Simulation summary

SiH2CH3 adsorbed on Si-terminated Mo3Si(110) precovered with 17.7 Si per nm², 1.35 nm² cell | rev-vdW-DF2 (remark: the search may have missed a lower arrangement of the layer) | nearest-neighbour distance from adsorbate Si to surface Si: 2.37 angstrom | intra-adsorbate C–H bond length: 1.10 angstrom | intra-adsorbate C–Si bond length: 1.88 angstrom | longest silicon-hydrogen bond length in the adsorbate: 1.50 angstrom
SiF on Si-terminated tetragonal WSi2(112) in the presence of preadsorbed chlorine (4.8 × 10¹⁴ atoms/cm²), simulation cell of 1.24 nm² in the surface plane | rev-vdW-DF2 | nearest-neighbour distance from adsorbate Si to surface Si: 2.35 angstrom | nearest surface W distance from adsorbate Si: 2.81 angstrom | intra-adsorbate F–Si bond length: 1.61 angstrom